DFT results

[MACE-MPA-0 (machine-learned potential)] AgInLa6Zn4 (No. 139): bulk modulus B = 45 GPa
[DFT-LDA] Ag4CaHg2Sr5 (No. 12): V/N = 26.2 Å3/atom
[r2SCAN meta-GGA] GaAl3N4 (R3m): lowest zone-centre optic mode frequency (negative when imaginary) = 130.8 cm-1, lattice thermal conductivity at 300 K, averaged over x, y and z = 133.2 W/(m·K), in-plane (⊥ c) lattice thermal conductivity at 300 K = 169.3 W/(m·K), orientation-averaged phonon thermal conductivity at 300 K for isotopically pure material = 139.4 W/(m·K)
[DFT (PBEsol)] Al3AsBP3 (No. 25), ε_biax = -0.75% in the (001) plane (remark: doubtful): static εr = 11.5
[WC] PNO (I212121): calculated minimum vertical band gap = 5.626 eV
[PET-OMat-S (machine-learned potential)] As4SnTl2Zn (No. 121) (remark: without LO-TO splitting): top zone-centre optical mode = 202 cm-1
[DFT (PBEsol)] lithium rhenate(VII) (No. 82): bulk modulus B = 14 GPa
[HSE06 hybrid DFT] Mo2Zr3 (No. 166), in the Ti3Mo2 lattice: calculated VBM–CBM gap = 0.00 eV